Compound & Case & Method & Remark & Segregation energy relative to the film center (negative if favorable) [eV per La] \\
\hline
a free-standing (101) film of 6 cation layers cut from tetragonal (P42/nmc) ZrO2 & indexed on a 3.6 × 3.6 × 5.2 Å cell, bare, doped with 1 La for Zr and 1 F for O per 45 Å² cell, dopants in the outermost cation layer & r2SCAN on r2SCAN+rVV10 geometries & the same calculation in r2SCAN+rVV10 missed its lab check & -1.944 \\
a free-standing (110) film of 6 cation layers cut from rutile (P42/mnm) GeO2 & 2×1 cell, bare, doped with 2 La for Ge and 1 O vacancy per 36 Å² cell, dopants in the second cation layer & r2SCAN+rVV10 & this method missed its lab check & -0.058 \\
a free-standing (-111) film of 6 cation layers cut from monoclinic (P21/c) HfO2 & 2×1 cell, bare, doped with 2 La for Hf and 1 O vacancy per 87 Å² cell, dopants in the outermost cation layer & PBEsol on r2SCAN+rVV10 geometries & the same calculation in r2SCAN+rVV10 missed its lab check & -1.811 \\
suspended 6-cation-layer-thick TiO$_{2}$ membrane cut parallel to the (101) plane of anatase (I41/amd) & 2×1 cell, bare faces, 1 lanthanum in place of titanium and 1 fluorine in place of oxygen per 39 Å² cell, dopants in the second cation layer & LDA on r2SCAN+rVV10 geometries & the same calculation in r2SCAN+rVV10 missed its lab check & -0.160 \\